First-principles data

BaCaCu2Ga2 [No. 164] by r²SCAN => mean Bader effective charge QB of Ba 1.21 e, mean Bader effective charge QB of Ca 1.35 e, mean Bader effective charge QB of Cu -0.69 e, mean Bader effective charge QB of Ga -0.59 e
Rb3SI [Pnma] by r²SCAN+rVV10 => mean Bader effective charge QB of Rb 0.78 e, mean Bader effective charge QB of S -1.52 e, mean Bader effective charge QB of I -0.83 e
C12H25Cl3CuN4 [No. 146] by r²SCAN+rVV10 => mean Bader effective charge QB of N -1.05 e, mean Bader effective charge QB of H 0.08 e, mean Bader effective charge QB of Cu 1.02 e, mean Bader effective charge QB of C 0.27 e, mean Bader effective charge QB of Cl -0.71 e
Ti8FeCu3 [No. 123] by r²SCAN => mean Bader effective charge QB of Ti 0.70 e, mean Bader effective charge QB of Fe -1.52 e, mean Bader effective charge QB of Cu -1.17 e
LaRuSbO [No. 129] by r²SCAN => mean Bader effective charge QB of La 2.00 e, mean Bader effective charge QB of Ru -0.44 e, mean Bader effective charge QB of Sb -0.20 e, mean Bader effective charge QB of O -1.36 e
CsMnSb [No. 129] by r²SCAN+rVV10 => mean Bader effective charge QB of Cs 0.67 e, mean Bader effective charge QB of Mn 0.70 e, mean Bader effective charge QB of Sb -1.38 e
La6Ru2IrAu [No. 146] by r²SCAN => mean Bader effective charge QB of La 1.17 e, mean Bader effective charge QB of Ru -1.77 e, mean Bader effective charge QB of Ir -1.98 e, mean Bader effective charge QB of Au -1.52 e
La5GaBi2 [Pbam] by r²SCAN+rVV10 => mean Bader effective charge QB of La 1.08 e, mean Bader effective charge QB of Ga -1.89 e, mean Bader effective charge QB of Bi -1.76 e